Computed values

formula & space group & method & calculated E$_{g}$ [eV] \\
\hline
Pt$_{6}$CuGe & Fm$\bar{3}$m, No. 225 & DFT (r2SCAN) & 0.00 \\